Chevrel-phase BaMo6Se8: theory against experiment

Band gap
- calculated, DFT (r2SCAN): 0.00 eV
- calculated, hybrid DFT (HSE06): 0.00 eV
- experiment: 0 eV (Chevrel, a metal, no gap)